Computed values

r2SCAN+rVV10 run on clean (100)-oriented TiN surface, reaction [C6H6N]* + Ru(tmm)(CO)3 → [C6H6N]Ru(tmm)(CO)2* + CO (Ru(tmm)(CO)3 = tricarbonyl(trimethylenemethane)ruthenium) at a full inhibitor layer of aniline (bound by aniline → C6H6N* + ½ H2; 4.5 per nm²), less one molecule per cell,, 1.78 nm² supercell (remark: an unconfirmed saddle) finished: Bader charge of the reacting N atom at the transition state = -1.25 e, Bader charge of the reacting Ru atom at the transition state = 0.89 e, Bader charge of the reacting C atom at the transition state = 1.14 e
PBEsol ΔSCF on r2SCAN+rVV10 geometries run on hydroxylated α-cristobalite SiO2(101) (single silanols, 4.9 OH/nm²), C atom (in C2H6Al; bonded to 3 H and Al; one of 2 alike) of the adsorbed product of the step O-SiMe3* + Al2Me6 → O-Al2Me5* + SiMe4 (earlier: SiMe3(NMe2) binds at O-H and loses NMe2 as HNMe2), adsorption density 0.61 nm⁻² (remark: not checked against measurements; the product may have lower forms) finished: core-level C 1s binding-energy shift (relative to C bonded to 3 H and Al in gaseous Al2Me6) = -0.30 eV
B2GP-PLYP-D3(BJ)//ωB97X-D3(BJ) run on gas-phase electron-impact dissociative ionization e + CrF2 → CrF⁺ + F + 2e (remark: not checked against measurements) finished: thermochemical threshold energy at 0 K = 13.11 eV
harmonic transition-state theory on optB88-vdW//rev-vdW-DF2 run on reaction Hf(N(CH3)2)2(NH2)* + H* → Hf(N(CH3)2)(NH2)* + HN(CH3)2* on Hf/N-terminated HfN(100) (remark: the same calculation in rev-vdW-DF2 missed its lab check on barriers; the program warned about an electronic state; only an estimate, as no saddle converged) finished: log10 of the backward rate constant in s⁻¹ (300 °C, per site at unit coverages) = 6.1
r2SCAN ΔSCF on r2SCAN+rVV10 geometries run on pristine Cu(111), Mo atom (bonded to 2 O and 2 Cl, and to 2 Cu of the surface) of intact adsorbed MoO2Cl2, adsorption density 1.14 nm⁻² (remark: its lab check passed, but had no case like this; partly dissociated, with a bond stretched by over 18%; its calibration, in a metal, may not carry over; at best metastable, as a reacted form is lower; less sure for a transition metal in a compound) finished: core-level Mo 3d5/2 binding energy (from the Fermi level, calibrated to one measured line) = 229.57 eV
DFT-r2SCAN run on amorphous In-Zn oxide (In:Zn = 2:1), O atom (bonded to 3 In; 2.70 Å from the defect) at an O vacancy holding one H (charge +1; as H on metal; the missing O was bonded to 4 In; nearest metals In at 2.1 Å, In at 2.2 Å, In at 2.6 Å, In at 3.0 Å and In at 3.5 Å) (remark: such values missed their lab check; a learned potential made the glass) finished: quadrupole coupling C_Q of ¹⁷O = 4.37 MHz, field-gradient asymmetry η = 0.72
scalar-relativistic MP2 run on isolated Se⁰–Zr⁰ atom pair, energies in the center-of-mass system, classical scattering by the repulsive branch of the lowest state identified (remark: not checked against measurements; less sure, as one determinant describes the pair poorly) finished: momentum-transfer cross section (at 100 eV) = 4.66 Å², momentum-transfer cross section (at 300 eV) = 2.86 Å², momentum-transfer cross section (at 1000 eV) = 1.50 Å², momentum-transfer cross section (at 3000 eV) = 0.803 Å²
r2SCAN + a Boltzmann size-effect model run on Mo2CoB2 in Immm, monocrystalline with (001) top facet, current flow in the plane of that facet and normal to [100], zero surface specularity (remark: not checked against measurements; its bulk resistivity comes from a calculation that missed its lab check) finished: thin-film resistivity at 295 K (5 nm thick) = 21.7 μΩ cm, thin-film resistivity at 295 K (10 nm thick) = 18.7 μΩ cm, thin-film resistivity at 295 K (20 nm thick) = 17.2 μΩ cm
DFT-HSE06 run on Li-Si co-doped wurtzite GaN with 12.5% Li and 25% Si on the cation sites, unstressed, disorder represented by a single Ga30Si12Li6N48 quasirandom cell (remark: not checked against measurements) finished: electromechanical coupling kt² = 1.6 %
DD-r2SCAN run on monoclinic hafnium oxide, Ti–C complex (TiHf–CO), charge-state-specific ground-state geometry (remark: not checked against measurements) finished: lowest principal value of the elastic dipole (positive if it expands the crystal) (charge +2, Fermi level at the valence band top) = -8.0 eV, middle principal value of the elastic dipole (positive if it expands the crystal) (charge +2, Fermi level at the valence band top) = -5.9 eV, highest principal value of the elastic dipole (positive if it expands the crystal) (charge +2, Fermi level at the valence band top) = 2.4 eV
DFT-r2SCAN run on vacancy-compensated Dy-doped Pca2₁ Hf0.5Zr0.5O2, Dy on 12.5% of cation sites and vacancies on 3.12% of O sites, unstressed, disorder represented by a single Hf14Zr14Dy4O62 quasirandom cell finished: mean static permittivity (at fixed strain) = 24.7, static permittivity along the long axis a (at fixed strain) = 20.9, static permittivity along b (at fixed strain) = 24.9, static permittivity along the polar axis c (at fixed strain) = 28.3
DFT-r2SCAN run on a-InGaZnO4 (cooling rate 3 K/ps), In atom (bonded to 6 O at 2.11 to 2.51 Å), defect-free, melt-quenched sample 5 (remark: such values missed their lab check, which had only other elements; a learned potential made the glass) finished: quadrupole coupling C_Q of ¹¹⁵In = 265 MHz, field-gradient asymmetry η = 0.74
RPBE//rev-vdW-DF2 run on the reaction cyclo[C(CHC)CHCCHCHCH]* + O* → cyclo[C(CHC)CCCHCHCH]* + OH* on Ru(10-11) (remark: the barrier may be too low, as DFT didn't follow the whole path) finished: activation barrier from the separately adsorbed reactants = 1.71 eV
ωB97M-V/SMD//B3LYP-D4 with 12 explicit outer waters plus a DLPNO-CCSD(T) correction found without them run on acid–base equilibrium [YF(H2O)7]²⁺ ⇌ H⁺ + [YF(OH)(H2O)6]⁺ in aqueous medium (remark: the same calculation in ωB97M-V/SMD missed its lab check; the method's mean absolute error on like measurements is 1.9 log units) finished: pKa at 25 °C = 7.2
DFT-r2SCAN run on tetragonal (P42/nmc) phase of Hf0.5Zr0.5O2 doped with La on 6.25% of cation sites, with 1.56% of the O sites vacant for charge compensation, Hf15Zr15La2O63 SQS supercell, one configuration, matched to the polar phase's (111) plane at -3% biaxial strain, own lowest-energy orientation (remark: not checked against measurements; the tetragonal cell is distorted, and is tetragonal only on average) finished: mean optical permittivity = 4.66
r2SCAN-D4//ωB97X-D3(BJ) run on electron-impact dissociative attachment of WSCl4 gas forming WCl4 and S⁻ (remark: not checked against measurements) finished: thermochemical threshold energy at 0 K = 2.14 eV
B2GP-PLYP-D3(BJ)//ωB97X-D3(BJ) run on gas-phase dissociative electron attachment e⁻ + In(SiMe3)Cl2 → In(SiMe3)Cl + Cl⁻ (remark: not checked against measurements) finished: thermochemical threshold energy at 0 K = 0.39 eV
optB88-vdW//rev-vdW-DF2 run on Mo(CH2CHCH2)(CH2CHCH) adsorbed on Mo(110) (remark: the same calculation in rev-vdW-DF2 missed its lab check; some starts fell apart, so it may be short-lived) finished: formation energy (against Mo(s), CH4(g) and H2(g)) = 3.97 eV
r2SCAN molecular dynamics run on pristine Si(100) in the p(2×2) asymmetric-dimer structure, one impact of a neutral 12 eV He atom, target at 0 K, bombarded at normal incidence, line of incidence 1.79 Å from Si in the surface plane and 0.84 Å from Si 1.4 Å beneath it, depth zero at the highest host atom, negative on the vacuum side (remark: one trajectory, not a mean) finished: kinetic energy of the slab (at 18.8 fs) = 0.55 eV, kinetic energy of the slab (at 22.6 fs) = 0.93 eV, kinetic energy of the slab (at 28.7 fs) = 1.54 eV, kinetic energy of the slab (at 35.2 fs) = 1.81 eV, kinetic energy of the slab (at 41.9 fs) = 1.52 eV, kinetic energy of the slab (at 48.2 fs) = 1.36 eV
r2SCAN with HSE06 band edges run on 4H-SiC in P63mc, Zn on C's site, on the 2b site with 4 Si neighbours at a mean 1.88 Å (remark: such peaks were too low in GaN) finished: emission peak if radiative (hole capture at charge 0) = 1.38 eV
rev-vdW-DF2 run on an adatom of F on free-standing monolayer GeS (puckered) (remark: one charge is never the lowest in HSE06 (negative U); such values missed their lab check) finished: transition level above valence band (+1/0) = 0.61 eV, transition level below conduction band (+1/0) = 1.04 eV, transition level relative to the vacuum level (+1/0) = -4.54 eV, transition level above valence band (0/-1) = 0.53 eV, transition level below conduction band (0/-1) = 1.13 eV, transition level relative to the vacuum level (0/-1) = -4.63 eV
PW6B95-D3(BJ)//ωB97X-D3(BJ) run on product complex of the gas-phase ligand exchange Ni(CH2CHCH2)Cp + Si2H6 → NiHCp + CH2CHCH2SiH2SiH3, S = 0 (remark: not checked against measurements) finished: enthalpy at 298 K relative to the separated reactants = -34.7 kJ/mol
a collision-limit estimate on ωB97M(2)//PBE0-D3(BJ) run on gas-phase reaction Hf(NMe2)3 → Hf(NMe2)2 + NMe2 (remark: not checked against measurements) finished: log10 of an upper bound on the high-pressure rate constant in s⁻¹ (200 °C) = -20.6, log10 of an upper bound on the high-pressure rate constant in s⁻¹ (300 °C) = -13.7, log10 of an upper bound on the high-pressure rate constant in s⁻¹ (400 °C) = -8.8
LAK ΔSCF on r2SCAN geometries run on amorphous multicomponent oxide with In, Ga and Zn cations in a mole ratio of 2:1:2, O atom (of a hydroxyl; neighbours Zn at 2.03 Å (which has 5 O), Zn at 2.10 Å (4 O), In at 2.23 Å (5 O); H at 0.976 Å; 0.98 Å from the defect) at interstitial H (charge +1; as a hydroxyl; nearest metals Zn at 2.5 Å, Zn at 2.6 Å, In at 2.8 Å, Zn at 2.9 Å and Zn at 3.0 Å) (remark: a learned potential made the glass; without the cell's charged background, about 0.2 eV higher per unit of positive charge) finished: core-level O 1s binding-energy shift (relative to its element's mean in the defect-free film) = 2.59 eV
PBEsol (partly with r2SCAN force constants) + T-matrix and Boltzmann transport run on β-Si3N4 in P63/m, Na on Si's site, charge -3, no free-carrier scattering, 1e20 defects/cm³, averaged over directions (remark: the same calculation in r2SCAN missed its lab check on dopants that give free carriers; this method makes the pure crystal's conductivity far too high) finished: lattice thermal conductivity at 300 K (with only the defect's mass change) = 161 W/(m K)
DFT-PBEsol run on perovskite-type SrTiO3 in which barium replaces 1 of the strontium atoms in 4 formula units, (001) film at -3% biaxial strain, space group Cmm2, pseudocubic axes a ≤ b (remark: the same calculation in r2SCAN+rVV10 missed its lab check; for one orientation of the dopants; the cell is polar, so this may be a frozen ferroelectric's response; r2SCAN+rVV10 missed a lab check of how strain shifts anatase's soft mode; omits the quantum motion that keeps real SrTiO3 non-polar) finished: soft-mode frequency along a = 165 cm-1, soft-mode frequency along b = 74 cm-1, soft-mode frequency along c = 86 cm-1, soft-mode share of the ionic permittivity along a = 0.12, soft-mode share of the ionic permittivity along b = 0.30, soft-mode share of the ionic permittivity along c = 0.38
r2SCAN+rVV10 run on one Nb atom on free-standing pristine monolayer 1H-MoSe2, at its deepest site (remark: a lower state that displaces an atom of the sheet isn't counted) finished: distance from the sheet's mid-plane = 0.39 Å, Bader charge of Nb = 1.36 e, Hirshfeld moment of Nb = 0.13 μB, net spin moment = 1 μB, shortest Nb-Se distance = 2.52 Å, shortest Nb-Mo distance = 2.54 Å
RPBE//rev-vdW-DF2 run on decomposition of chemisorbed or physisorbed SiHI2 to surface-bound SiI2 and H on Ni/Si-terminated NiSi(111) (remark: the surface itself rearranges; no saddle, as the path falls straight to the products) finished: energy of the proposed path's top above the adsorbed reactant = 0.26 eV
DD-PBE0 on r2SCAN geometries run on an extra Sb atom in amorphous Al2O3, charge 0, mean over cells' lowest sites (remark: not checked against measurements; a learned potential made the glass) finished: solution energy (against a free Sb atom) = 1.06 eV
PBEsol + Landauer transport run on the Σ5 (310)[001] symmetric tilt grain boundary in bcc W (remark: the same calculation in r2SCAN missed its lab check) finished: specific resistance = 1.02 fΩ m², mean electron reflection probability = 49.3 %, Landauer conductance per area = 0.4820 ×10¹⁵ S/m²
RPBE + a wind-force scattering model run on niobium in Im-3m, jump of one solute Mo atom into a neighboring Nb vacancy, jump distance 2.86 Å, fractional displacement (0.5, 0.5, 0.5) (remark: the same calculation in r2SCAN missed its lab check; its sign is often wrong in transition metals) finished: electron-wind coefficient K, the wind's effective charge times the resistivity (negative if pushed along the electron flow) (current along the jump) = 125 μΩ cm
a mean-field microkinetic model on RPBE//rev-vdW-DF2 (worse than guessing on published processes) run on three-pulse thermal ALD process for NiAl with Ni(CO)4 first, AlI3 second and H2 third on Al- and Ni-co-terminated NiAl(110), doses: 10 Pa for 2 s then 100 Pa for 10 s then 100 Pa for 10 s, with 5 s purges (remark: this model missed its lab check; growth from the precursor alone may be false; the model has no sink for the precursor's carbon, so any that stays limits growth; no growth of NiAl; that may be false, as this functional puts deposition too far uphill) finished: net Al growth per cycle (400 °C) = 0.00 atoms/nm², net Ni growth per cycle (400 °C) = 0.00 atoms/nm²